Compound & Space group & System & Theory & Remark & Result \\
\hline
1/2 Co$_{2}$(CO)$_{8}$(s) → CoC$_{4}$O$_{4}$(g) & - & molecular solid, P21/m, 4 f.u. per primitive cell & r2SCAN-D4//rev-vdW-DF2 & the same calculation in rev-vdW-DF2 missed its lab check on differences between like compounds & E$_{sub}$ (no ZPE or thermal corrections) 130.3 kJ mol⁻¹; enthalpy of sublimation at 298 K 123.2 kJ mol⁻¹ \\
reaction MoO$_{2}$Cl$_{2}$(AsH$_{3}$)(g) + e⁻ → MoO$_{2}$Cl$_{2}$⁺(g) + AsH$_{3}$(g) + 2e⁻ & - & - & ωB97M-V//ωB97X-D3(BJ) & not checked against measurements & thermochemical onset at 0 K 11.70 eV \\
gaseous Ag(allyl) & - & name: (allyl)silver & B2GP-PLYP-D3(BJ)//ωB97X-D3(BJ) & not checked against measurements & VIE 7.59 eV; adiabatic ionization energy 7.15 eV; vertical EA 0.62 eV; adiabatic electron affinity 0.73 eV; first VDE of the corresponding monoanion 0.75 eV \\
wurtzite BeO & - & lithium substituting for beryllium, global-minimum configuration found for each charge state & HSE06 & not checked against measurements & formation energy change ΔE$_{form}$ of the defect in charge state 0 for a -1.5% hydrostatic change in cell volume 119 meV; formation energy change ΔE$_{form}$ of the defect in charge state 0 for a +1.5% hydrostatic change in cell volume -121 meV; formation energy at -2% (001) biaxial strain relative to the unstrained crystal, q = 0 365 meV; formation energy at +2% (001) biaxial strain relative to the unstrained crystal, q = 0 -379 meV; formation enthalpy change of the defect in charge state 0 with uniaxial loading along [100] to -1% strain, preferred orientation 69 meV; formation enthalpy change of the defect in charge state 0 with uniaxial loading along [100] to +1% strain, preferred orientation -72 meV \\
amorphous InGaZnO4 (cooled at 270 K/ps) & - & Zn atom (bonded to 4 O and 1 H; to 4 O without the defect; 1.72 Å from the defect) at an O vacancy holding two H (charge +2; as one H on metal and a hydroxyl; the missing O was bonded to 3 Zn; nearest metals Zn at 1.8 Å, Zn at 2.2 Å, Zn at 2.5 Å, Zn at 3.2 Å and In at 3.7 Å) & r2SCAN & such values missed their lab check; a learned potential made the glass & C_Q(⁶⁷Zn) 12.3 MHz; EFG asymmetry parameter η 0.82 \\
amorphous In-Ga-Zn oxide (In:Ga:Zn = 1:1:2) & - & Zn atom (bonded to 4 O; 2.90 Å from the defect) at an O vacancy holding one H (charge +1; as H on metal; the missing O was bonded to 1 In and 2 Zn; nearest metals Zn at 1.8 Å, In at 2.0 Å, Zn at 2.8 Å, Zn at 2.9 Å and Zn at 3.0 Å) & HSE06 on r2SCAN geometries & such values missed their lab check; a learned potential made the glass & C_Q(⁶⁷Zn) 28.2 MHz \\
electron-attachment-induced cleavage of vapor-phase Zr(O)H into neutral ZrH and the atomic oxygen anion & - & - & r2SCAN-D4//ωB97X-D3(BJ) & not checked against measurements; a ground state's spin is unsure & thermochemical onset at 0 K 6.38 eV \\
hydroxylated (0001) surface of α-quartz SiO$_{2}$, initially with 9.7 geminal silanol groups nm⁻², after adsorbing 0.7 HF nm⁻² & - & 1.44 nm² surface cell & r2SCAN+rVV10 & - & mean Bader charge of added F bonded to 1 Si -0.87 e; ⟨d(F–Si)⟩ for added F bonded to 1 Si 1.578 Å \\
Al8Mo3 & C2/m & Cl on Al's site, the 4i Al site whose nearest neighbor is Mo at 2.55 Å, cell with β = 101° & RPBE & not checked against measurements & ΔE$_{f}$ relative to the most stable Cl site (Al-rich limit set by E$_{f}$ = 0 for a native defect) 2.76 eV; ΔE$_{f}$ relative to the most stable Cl site (Mo-rich limit set by E$_{f}$ = 0 for a native defect) 0.39 eV; E$_{f}$ − E$_{f}$,min for Cl sites at mid-range chemical potentials 1.13 eV \\
protolysis reaction IrF$_{6}$(g) + CH$_{3}$CH(CH$_{3}$)OH(g) → Ir(CH$_{3}$CH(CH$_{3}$)O)F$_{5}$(g) + HF(g) & - & - & ωB97M-V//ωB97X-D3(BJ) & this method missed its lab check on transition metals' reaction enthalpies; strong spin-orbit coupling is left out & heat of reaction ΔH at 298 K -66.9 kJ mol⁻¹; free enthalpy of reaction Δ$_{r}$G at 100 °C and 1 bar -62.8 kJ mol⁻¹; free enthalpy of reaction Δ$_{r}$G at 200 °C and 1 bar -61.1 kJ mol⁻¹; free enthalpy of reaction Δ$_{r}$G at 300 °C and 1 bar -59.5 kJ mol⁻¹; free enthalpy of reaction Δ$_{r}$G at 400 °C and 1 bar -58.0 kJ mol⁻¹ \\
NH$_{4}$⁺-assisted cleavage by F⁻ of the Si–O bond in a Si(OSiH$_{3}$)(OH)$_{2}$-OSiH$_{3}$ cluster representing SiO$_{2}$ in water & - & associative mechanism, 3 additional explicit waters, preformed etchant complex at 1 mol/L & ωB97M-V/SMD//B3LYP-D4 & this method missed its lab check; the change with temperature is unreliable & Δ‡G at 80 °C (greatest increase from the reactants or any preceding local minimum) 76.7 kJ mol⁻¹; log10 of the per-bond transition state theory rate in s⁻¹ at 80 °C with 1 M preformed etchant complex 1.5 \\
substitutional P on the Ni site at the Σ5(210)[001] symmetric tilt grain boundary of CsCl-type NiAl & - & 1.36 solutes per nm² of boundary & LAK + Landauer transport & the same calculation in r2SCAN missed its lab check on pure metals' clean boundaries; may not be converged & RA_doped − RA_clean 0.218 fΩ m²; RA product 1.07 fΩ m²; mean electron reflection probability 52.0 %; Landauer conductance divided by cross-sectional area 0.4867 ×10¹⁵ S/m² \\
gas-phase reaction Hf(CH3O)3Cp + Si(NH2)4 → Hf(NHSi(NH2)3)(CH3O)3 + CpH & - & second reactant: a molecular model of an amino group; surface modeled: silicon nitride & ωB97X-D3(BJ) & another of the model's groups binds in the highest saddle, which may lie too low & activation entropy at 298 K and 1 bar relative to the separated reactants on the singlet surface -197.5 J/(mol K); zero-point energy correction to the activation enthalpy from separated reactants (singlet pathway) -8.8 kJ mol⁻¹ \\
an adlayer of atomic P on Pt(111) & - & 1.29 nm² cell & rev-vdW-DF2 & - & work function Φ at 5.4 nm⁻² 5.17 eV; Δq$_{Bader}$ per adsorbate (mean, negative for electron gain) at 5.4 nm⁻² 0.42 e; work function Φ at 6.2 nm⁻² 5.14 eV; Δq$_{Bader}$ per adsorbate (mean, negative for electron gain) at 6.2 nm⁻² 0.40 e; work function Φ at 7.0 nm⁻² 5.12 eV; Δq$_{Bader}$ per adsorbate (mean, negative for electron gain) at 7.0 nm⁻² 0.39 e \\
4H-SiC & - & oxygen–nitrogen complex (O$_\text{i}$–N$_\text{C}$), 4H polytype, charge -1, Cs symmetry, atom: the defect's O, with 3 Si as neighbours & r2SCAN & further local modes may be missing & largest wavenumber from the one-atom partial Hessian (rest of the lattice frozen) 871 cm^-1; ν̃_E (intermediate-stiffness axis, all other atoms fixed) 708 cm^-1; single-atom vibrational frequency in the softest direction with all other atoms frozen 463 cm^-1 \\
vacuum-separated Hf$_{0.5}$Zr$_{0.5}$O$_{2}$ (110) slab containing 12 cation planes and constructed from the tetragonal structure (space group P42/nmc) & - & indices in the a, b, c = 3.6, 3.6, 5.2 Å setting, Hf/Zr alternating plane by plane, adsorbate-free & LDA on r2SCAN+rVV10 geometries & not checked against measurements; it may have no barrier to the lower form; only metastable & surface energy σ (mean of both faces) 2.03 J/m2; E$_{rel}$ (reference: bulk monoclinic P21/c) 361.3 meV per cation; magnitude of the vacuum-level offset between the two faces 0.18 eV \\
amorphous gallium-zinc oxide (1:1 Ga:Zn) & - & 90 O atoms, defect-free, melt-quenched sample 1 & LAK on r2SCAN geometries & such values missed their lab check; a learned potential made the glass & ¹⁷O C_Q magnitude averaged over all sites 3.97 MHz; site-averaged magnitude of the ¹⁷O NMR quadrupolar coupling C_Q (55 sites with 3 metal atoms in the first coordination shell) 4.74 MHz; site-averaged magnitude of the ¹⁷O NMR quadrupolar coupling C_Q (33 sites with 4 metal atoms in the first coordination shell) 2.66 MHz \\
non-crystalline In–Ga–Zn oxide with [In]:[Ga]:[Zn] = 3:2:1 & - & O atom (bonded to 1 In, 1 Ga and 1 Zn; 3.24 Å from the defect) at an O vacancy (charge 0; the missing O was bonded to 3 In and 1 Ga; nearest metals Ga at 1.4 Å, In at 1.8 Å, In at 2.3 Å, In at 2.9 Å and Ga at 3.7 Å) & r2SCAN & such values missed their lab check; a learned potential made the glass; the structure isn't a minimum in HSE06 & NQCC C_Q for ¹⁷O 4.98 MHz; EFG asymmetry parameter η 0.12 \\
metal-insulator-metal stack of monoclinic (010) HfO$_{2}$ with (001) TiN electrodes & - & Hf atom (bonded to 4 O at 1.94 to 2.08 Å and 1 F at 2.06 Å; bonded to the added F; 3.4 Å into the monoclinic HfO2(010) from the electrode's outer plane) at interstitial F (2.0 Å into the monoclinic HfO2(010) from the electrode's outer plane) in a stack & r2SCAN ΔSCF & atoms' shifts narrowly missed their lab check; one small model of the interface; the stack has a lower, rebuilt form; includes a wider rearrangement of the stack; atoms move off their sites; without the defect, a final state screened by an electron from the metal, up to 1 eV under the poorly screened one; a final state screened by an electron from the metal, up to 1 eV under the poorly screened one; the frozen core made Hf's shifts 21% too large in test molecules & Hf 4f CLS vs. the same atom with the defect absent 1.06 eV \\
polar orthorhombic HfO$_{2}$ (space group Pca2_1) with 6.25% of the cations replaced by Nb and 3.12% of the anions replaced by N & - & zero stress, one Hf$_{30}$Nb$_{2}$O$_{62}$N$_{2}$ special quasirandom structure (SQS) & r2SCAN+rVV10 & not checked against measurements & one third of the trace of the optical dielectric tensor 4.95 \\
H-passivated Si(110) (one H per top Si atom) in which 7.2 H/nm² have been swapped for F & - & removal of one surface atom as SiF(g), 1.25 nm² surface cell & r2SCAN+rVV10 & not checked against measurements; an upper bound & minimum removal energy over the sites sampled, any ligands coming from the surface 5.43 eV \\
non-crystalline In–Ga–Zn oxide with [In]:[Ga]:[Zn] = 2:2:1 & - & O atom (bonded to 2 In and 1 Ga at 1.79 to 2.24 Å), defect-free, melt-quenched sample 3 & r2SCAN with semicore states & such values missed their lab check; a learned potential made the glass & NQCC C_Q for ¹⁷O 5.09 MHz \\
gas-phase dissociative electron attachment e⁻ + WF6(NMe3) → WF5(NMe3)⁻ + F & - & - & PBE0-D3(BJ)//ωB97X-D3(BJ) & not checked against measurements & thermochemical onset at 0 K 2.13 eV \\
vacuum-separated ZrO$_{2}$ (001) slab containing 6 cation planes and constructed from the tetragonal structure (space group P42/nmc) & - & orientation given for a 3.6 × 3.6 × 5.2 Å bulk cell, each surface carrying 1 adsorbed HCl per 26 Å² & r2SCAN+rVV10 & not checked against measurements; the film left that phase as it relaxed, and what it became depends on the search & eff. coordination no., cation layer 1 from the surface, avg. of both faces 5.9; eff. coordination no., cation layer 2 from the surface, avg. of both faces 6.4; eff. coordination no., cation layer 3 from the surface, avg. of both faces 6.6 \\